Simulation summary

Task: estimate the PBEsol on HSE06 geometries result for a substitutional Hg impurity at the Zr site (Hg_Zr) in monoclinic zirconia (charge -1, spin 1/2, about C1 symmetry, nucleus: Zr with 7 O at 2.01 to 2.33 Å, 4.67 Å from the atom with the most spin) (remark: this charge is never the stable one; the isotropic part lacks core polarization).
Answer: Zr-91 spin-dipolar hyperfine constant A_dip (A∥ = A_iso + 2A_dip) -2.64 MHz